Computed values

## monoclinic HfO2 (space group P21/c), +3% biaxial strain in the (001) plane
vdW-DF-cx results
remark: doubtful
hole mass (harmonic mean over directions): 2.422 m_e

## AuHO (space group Aem2, #39), (100) plane strained biaxially by -0.8%
PBE+D3(BJ) results
remark: doubtful: the gap is so narrow that the bands may be inverted
hole mass (harmonic mean over directions): 0.458 m_e

## Sn4S7Se (space group Cm, #8)
PBE+D3(BJ) results
remark: doubtful
hole mass (harmonic mean over directions): 0.586 m_e

## ScGaBN3 (space group P3m1, #156), in the GaAlBN3 lattice
DFT (LDA) results
remark: doubtful
hole mass (harmonic mean over directions): 1.082 m_e